How well do first-principles methods describe anticotunnite Li2O?

Bulk modulus. Experiment gives 188 GPa (anti-cottunite). Calculations give 81 GPa with r2SCAN.